Calculated properties

1. InAl5P2As4 (space group P3m1), -1.5% biaxial strain in the (0001) plane, other dimensions held: PBEsol+SOC electron effective mass 0.33 m_e
2. 3R-tantalum carbosulfide (space group R-3m, no. 166), biaxially strained by +3% in the (0001) plane: rVV10 atomic volume 17.0 Å^3/atom
3. SnZn2Se4 (space group I-42m, no. 121): r2SCAN G_H 22.43 GPa, isotropic Young's modulus in the Voigt–Reuss–Hill (VRH) scheme 56.09 GPa, elastic stiffness constant C11 53.41 GPa, elastic stiffness constant C12 25.34 GPa, elastic stiffness constant C13 30.19 GPa
4. ZnCu2Fe (space group P4/mmm, no. 123): MACE-MPA-0 (machine-learned potential) elastic-constant Debye temperature T_D 313.3 K
5. CsGeSbCl6 (space group P312): MACE-MPA-0 (machine-learned potential) atomic volume 38.6 Å^3/atom
6. HgCu2SiSeS2Te (space group Cm, no. 8), +3% uniaxial deformation along [001]: r2SCAN+D3(BJ)+SOC electron effective mass 0.14 m_e
7. ordered Hf0.5Ti2.5Ga2 (space group P4/m, no. 83): LDA (remark: doubtful: it includes the strain energy of another functional's geometry) formation energy from the elements -0.44 eV per atom
8. Ag2PtSc (space group P4/mmm, no. 123): PBEsol formation energy from the elements -0.46 eV per atom
9. molybdenum trichloride (MoCl3) (space group Pm-3m, no. 221), external pressure of 1 GPa: r2SCAN (remark: doubtful) absorption index k at 193 nm 1.535
10. InSnAu2Co (space group P3m1, no. 156), nonmagnetic calculation: LDA calculated band-gap energy 0.00 eV
11. CrTi2HfN4 (space group R3m): vdW-DF N(E) within ~0.2 eV of E_F 0.330 states/eV per atom, spin polarisation near the Fermi level -23.03 %, max. atomic spin moment m_s 2.195 μ_B
12. Ga6AuAgTi8 (space group I4/mmm, no. 139): PBEsol formation energy from the elements -0.46 eV per atom
13. Pd2HfCd (space group Fm-3m, no. 225): LDA N(E) within ~0.2 eV of E_F 0.548 states/eV per atom, average electron speed at the Fermi level 5.737 10⁵ m/s, G_H 39.98 GPa, isotropic Young's modulus in the Voigt–Reuss–Hill (VRH) scheme 111.5 GPa, elastic stiffness constant C11 194.5 GPa, elastic stiffness constant C12 166.8 GPa
14. SnMoV2 (space group Ama2, no. 40), biaxially strained by +1.5% in the (010) plane, cell otherwise fixed: PBEsol elastic strain energy 8.897 meV/atom, half-trace of the in-plane stress tensor (compression negative) 6.231 GPa
15. NiPdRb2H6 (space group P-3m1, no. 164), at the lattice parameters of K2PdNiH6: HSE06 elastic stiffness constant C33 153.6 GPa, elastic stiffness constant C44 5.88 GPa, Poisson's ratio (Voigt–Reuss–Hill average) 0.331, polycrystalline P-wave velocity 3.669 km/s, aggregate shear-wave velocity V_S 1.844 km/s, elastic-constant Debye temperature T_D 256.0 K
16. CrTiWC3 (space group P3m1, no. 156): r2SCAN atomic volume 9.8 Å^3/atom
17. Ni2CoIrSc4 (space group R-3m, no. 166): PBEsol cell parameter a 4.425 Å, unit-cell parameter c 21.66 Å, mass density 7.436 g/cm^3, average nearest-neighbor distance ⟨d_NN⟩ 2.676 Å
18. NiSrF4 (space group Cmcm, no. 63), at the lattice parameters of SrHgF4: PBEsol+DMFT max. long-lived d moment (PM state) 1.956 μ_B, maximum instantaneous local moment of a d shell 1.967 μ_B
19. MnLiKCl6 (space group P312, no. 149): PBEsol G_H 6.99 GPa, isotropic Young's modulus in the Voigt–Reuss–Hill (VRH) scheme 18.23 GPa, elastic stiffness constant C11 29.72 GPa, elastic stiffness constant C12 12.25 GPa, elastic stiffness constant C13 10.37 GPa, elastic stiffness constant C33 18.91 GPa
20. ordered Cd0.75Hg0.25Te (space group Pm-3m, no. 221): r2SCAN formation energy from the elements -0.31 eV per atom
21. BaAl4O7 (space group C2/c): HSE12s calculated minimum direct band gap 5.739 eV
22. BaSrTi2O6 (space group Pmm2): MACE-MPA-0+D3(BJ) (machine-learned potential) (remark: without LO-TO splitting) highest Γ-point phonon frequency 770 1/cm
23. LuCu6S8 (space group Fm-3m): PBEsol (remark: without LO-TO splitting) highest Γ-point phonon frequency 332 1/cm
24. Al4Cu3La2Mg (space group P-4m2, no. 115): PBEsol incompressibility 80 GPa
25. CsCl-type CdCa: PBEsol formation energy from the elements -0.36 eV per atom
26. RbAgC2 (space group P4/mmm): SOGGA11 (remark: doubtful: it relaxed to a cell whose proportions differ from the given one's by over 8%) calculated minimum direct band gap 3.215 eV
27. InSiTe3 (space group C2/m, no. 12): r2SCAN+D3(BJ) atomic volume 31.6 Å^3/atom
28. ordered Mg0.5Zn0.5S (space group P-4m2, no. 115), biaxially strained by +1.5% in the (001) plane, cell otherwise fixed: PBEsol elastic strain energy 3.751 meV/atom, half-trace of the in-plane stress tensor (compression negative) 2.019 GPa
29. Sc5AsTe4 (space group Immm, no. 71): PBEsol lowest ω_opt(Γ) (< 0 if imaginary) 24.98 1/cm
30. Al5Mn2V (space group I4/mmm, no. 139): PBEsol cell parameter a 3.814 Å, unit-cell parameter c 14.96 Å, mass density 4.513 g/cm^3, average nearest-neighbor distance ⟨d_NN⟩ 2.570 Å
31. ZnAgCr4Se8 (space group F-43m, no. 216): PBEsol lowest ω_opt(Γ) (< 0 if imaginary) 71.32 1/cm
32. Ni3Pt2Y3 (space group P-62m, no. 189): PBEsol N(E) within ~0.2 eV of E_F 0.483 states/eV per atom